Computed values

Compound  Symmetry  System  Theory  Remark  Substitution energy [eV]
La₄CuZn  P4/mmm, no. 123  Ni_Cu center, 1 out of 4  optB88-vdW  doubtful: it includes the strain energy of another functional's geometry  0.07
tetradymite Bi₂Te₂S  -  I_Te center, 1 out of 14  optB88-vdW  doubtful: it includes the strain energy of another functional's geometry  -0.23